the reaction CH3CH2CCH* → CH3CH2CC* + H* on Co/Si-terminated CoSi2(110)
functional: rev-vdW-DF2
remark: this method missed its lab check
reaction barrier measured from the adsorbed reactant: 1.75 eV
apparent activation energy relative to the gas-phase reactant: -0.88 eV

AlH(CH3)2* → AlH(CH3)* + CH3* on Br-precovered, Al-terminated Al3Ti(110) (8.6 Br/nm²), lateral cell area: 1.4 nm²
functional: optB88-vdW//rev-vdW-DF2
remark: the same calculation in rev-vdW-DF2 missed its lab check on clean surfaces' barriers; the surface itself rearranges; the layer rearranges into a lower form than its reference; an adsorbed state may be short-lived; the layer has a lower arrangement that the search missed; the barrier may be far too high, as the path may not begin at the reactant's lowest pose; counts from the reactant's rearranged layer; may include a further rebuilding of the surface; only an estimate, as no saddle converged
reaction barrier measured from the adsorbed reactant: 1.45 eV

CH2N* → HCN* + H* on Al/Ru-terminated RuAl(110)
functional: RPBE//rev-vdW-DF2
reaction barrier measured from the adsorbed reactant: 0.82 eV

dissociation of adsorbed CH3CH(CH3)OH into adsorbed CH3CH(CH3)O and H on O-precovered Ru(0001) (9.8 O atoms per nm²), lateral cell area: 1.02 nm²
functional: rev-vdW-DF2
remark: this method missed its lab check on clean surfaces' barriers
reaction barrier measured from the adsorbed reactant: 1.28 eV
change in apparent activation energy relative to the clean surface, both measured from the gas phase: 0.26 eV

CH3CH(CH3)NCH* → CH3C(CH3)NCH* + H* on the Ni/Si-terminated NiSi(010) surface (lattice parameters b < a < c)
functional: rev-vdW-DF2
remark: this method missed its lab check
reaction barrier measured from the adsorbed reactant: 0.53 eV

the reaction Si2H6* → 2 SiH3* on Si-terminated tetragonal WSi2(112) precovered with 4.8 CH3 per nm², 1.24 nm² cell
functional: rev-vdW-DF2
remark: this method missed its lab check on clean surfaces' barriers; the barrier may be too high, as the path starts above the reactants' lowest state; the layer rearranges into a higher form than its reference, and a lower one may exist
reaction barrier measured from the adsorbed reactant: 1.75 eV
reverse activation barrier from the separately adsorbed products: 1.82 eV
apparent activation energy relative to the gas-phase reactant: 1.50 eV
change in apparent activation energy relative to the clean surface, both measured from the gas phase: 1.34 eV

*SiF2I2 → *SiFI2 + *F on Mo5Si3(110) (Si-terminated)
functional: r2SCAN+rVV10//rev-vdW-DF2
remark: the same calculation in rev-vdW-DF2 missed its lab check; the path may rise further; only an estimate, as no saddle converged
reaction barrier measured from the adsorbed reactant: 0.17 eV
apparent activation energy relative to the gas-phase reactant: -0.42 eV

the reaction Al(N(CH3)2)I2* → AlI2* + N(CH3)2* on Al-terminated D023-ZrAl3(110)
functional: rev-vdW-DF2
remark: this method missed its lab check
reaction barrier measured from the adsorbed reactant: 0.65 eV
apparent activation energy relative to the gas-phase reactant: -2.20 eV

Si(CH3)2(N(C(CH3)(NCH3))(CH3))* → Si(CH3)(N(C(CH3)(NCH3))(CH3))* + CH3* on the Co(0001) surface
functional: r2SCAN+rVV10//rev-vdW-DF2
remark: the same calculation in rev-vdW-DF2 missed its lab check
reaction barrier measured from the adsorbed reactant: 0.72 eV

the reaction Ir(cod)(Cp)* → Ir(Cp)* + cod* on Ir(111) precovered with 5.6 CO per nm², 1.61 nm² cell, cod: 1,5-cyclooctadiene
functional: optB88-vdW//rev-vdW-DF2
remark: the same calculation in rev-vdW-DF2 missed its lab check on clean surfaces' barriers; the barrier may be too high, as the path starts above the reactants' lowest state; DFT didn't follow the whole path
reaction barrier measured from the adsorbed reactant: 2.04 eV
apparent activation energy relative to the gas-phase reactant: 0.73 eV

reaction Rh(EtCp)(cod)* → Rh(cod)* + (EtCp)* on Rh(211) precovered with 7.3 CO per nm², 1.78 nm² cell, cod: 1,5-cyclooctadiene
functional: RPBE//rev-vdW-DF2
remark: the reactant is unbound in this method, so this means little
reaction barrier measured from the adsorbed reactant: 0.76 eV

*CH2CNH → *CH2CN + *H on NiAl(100) (Al-terminated)
functional: r2SCAN+rVV10//rev-vdW-DF2
remark: the same calculation in rev-vdW-DF2 missed its lab check
reaction barrier measured from the adsorbed reactant: 1.54 eV
apparent activation energy relative to the gas-phase reactant: -2.14 eV

decomposition of surface-bound SiH2I2 to surface-bound SiHI2 and H on Si-terminated PtSi(011) (b < a < c) bearing an Cl precoverage of 6.3 per nm², lateral cell area: 1.58 nm²
functional: optB88-vdW//rev-vdW-DF2
remark: the same calculation in rev-vdW-DF2 missed its lab check on clean surfaces' barriers; the surface itself rearranges
reaction barrier measured from the adsorbed reactant: 1.45 eV
reverse activation barrier from the separately adsorbed products: 1.08 eV
apparent activation energy relative to the gas-phase reactant: 0.97 eV

reaction Ti(CH3)2Cp2* → Ti(cyclo[CCHCHCHCH])(CH3)2(Cp)* + H* on Si-terminated C54-TiSi2(111) precovered with 5.5 I per nm², lateral cell area: 1.82 nm²
functional: optB88-vdW//rev-vdW-DF2
remark: the same calculation in rev-vdW-DF2 missed its lab check on clean surfaces' barriers; the surface itself rearranges; the layer rearranges into a higher form than its reference, and a lower one may exist
reaction barrier measured from the adsorbed reactant: 1.64 eV
apparent activation energy relative to the gas-phase reactant: 0.87 eV

reaction Pt(CH3)(Cp)* → Pt(Cp)* + CH3* on Pt(111)
functional: RPBE//rev-vdW-DF2
remark: an adsorbate's ring lies on the surface, and has nearly left its metal
reaction barrier measured from the adsorbed reactant: 0.78 eV

reaction Cu(hfac)(cod)* → Cu(cyclo[CH2CH2CHCHCH2CHCHCH])(hfac)* + H* on Al-terminated θ-CuAl2(001) precovered with 13.7 H per nm², 1.83 nm² cell, cod: 1,5-cyclooctadiene, hfac: hexafluoroacetylacetonate
functional: optB88-vdW//rev-vdW-DF2
remark: the same calculation in rev-vdW-DF2 missed its lab check on clean surfaces' barriers; the surface itself rearranges; the layer rearranges into a higher form than its reference, and a lower one may exist; an adsorbed state may be short-lived; it may split as it lands; may include a further rebuilding of the surface
reaction barrier measured from the adsorbed reactant: 1.90 eV

H2O* dissociation to OH* + H* on (CH3)3CN/Mo(321) with 3.0 (CH3)3CN species/nm², lateral cell area: 1.67 nm²
functional: r2SCAN+rVV10//rev-vdW-DF2
remark: the same calculation in rev-vdW-DF2 missed its lab check on clean surfaces' barriers; the layer rearranges into a lower form than its reference; the layer has a lower arrangement that the search missed; counts from the reactant's rearranged layer; the top may be too high, as its layer is in a higher form than the reactant's; the search may have missed a lower arrangement of the layer
reaction barrier measured from the adsorbed reactant: 0.35 eV

the reaction SiCl4* → SiCl3* + Cl* on Co/Si-terminated CoSi(100) precovered with 0.6 iPr-dad per nm², 1.56 nm² cell, iPr-dad: 1,4-diisopropyl-1,4-diazabutadiene
functional: rev-vdW-DF2
remark: this method missed its lab check on clean surfaces' barriers; DFT didn't follow the whole path
reaction barrier measured from the adsorbed reactant: 0.27 eV

cleavage of Si3H8* into SiH3SiH2SiH2* + H* on a TaSi2(10-12) slab terminated by Si and pre-covered by 3.9 N(CH3)2 per nm², lateral cell area: 1.53 nm²
functional: RPBE//rev-vdW-DF2
remark: an adsorbed state may be short-lived; it may split as it lands; the surface itself rearranges; the layer rearranges into a higher form than its reference, and a lower one may exist; the reactant is unbound in this method, so this means little
reaction barrier measured from the adsorbed reactant: 1.93 eV

the reaction MoF6* → MoF5* + F* on Mo/Si-terminated tetragonal MoSi2(110)
functional: RPBE//rev-vdW-DF2
remark: DFT didn't follow the whole path
reaction barrier measured from the adsorbed reactant: 0.42 eV
apparent activation energy relative to the gas-phase reactant: -0.71 eV

the reaction CH3N* → CH2N* + H* on Si/Ti-terminated Ti5Si3(0001)
functional: optB88-vdW//rev-vdW-DF2
remark: the same calculation in rev-vdW-DF2 missed its lab check; the program warned about an electronic state
reaction barrier measured from the adsorbed reactant: 0.85 eV

loss of one H atom from adsorbed CH2CNHCH2 to the Ni(111) surface, leaving CH2CNHCH* and H*
functional: r2SCAN+rVV10//rev-vdW-DF2
remark: the same calculation in rev-vdW-DF2 missed its lab check
reaction barrier measured from the adsorbed reactant: 0.51 eV

reaction IrCl(CO)3* → IrCl(CO)2* + CO* on Si-terminated IrSi(011) (axes b < a < c) precovered with 19.1 Ir per nm², lateral cell area: 1.57 nm²
functional: optB88-vdW//rev-vdW-DF2
remark: the same calculation in rev-vdW-DF2 missed its lab check on clean surfaces' barriers; an adsorbed state may be short-lived; it may split as it lands
reaction barrier measured from the adsorbed reactant: 0.06 eV

reaction Cu(acac)* → Cu(CH3C(O)CHC(CH2)O)* + H* on Al/Cu-terminated η2-CuAl(001) (axes b < c < a), acac: acetylacetonate
functional: rev-vdW-DF2
remark: this method missed its lab check
reaction barrier measured from the adsorbed reactant: 1.03 eV

*CH3CCH3 → *CH3CCH2 + *H on Ni2Al3(10-11) (Al-terminated)
functional: rev-vdW-DF2
remark: this method missed its lab check
reaction barrier measured from the adsorbed reactant: 1.07 eV

dissociation of adsorbed SiHCl3 into adsorbed SiHCl2 and Cl on the Nb-covered, Si-terminated NbSi2(10-12) surface (16.9 Nb nm⁻²), lateral cell area: 1.53 nm²
functional: optB88-vdW//rev-vdW-DF2
remark: the same calculation in rev-vdW-DF2 missed its lab check on clean surfaces' barriers; the surface itself rearranges; the layer rearranges into a lower form than its reference; an adsorbed state may be short-lived; it may split as it lands; counts from the reactant's rearranged layer; the layer is metastable; the path may rise further; only an estimate, as no saddle converged; a reactant or product has no intact minimum
reaction barrier measured from the adsorbed reactant: 0.19 eV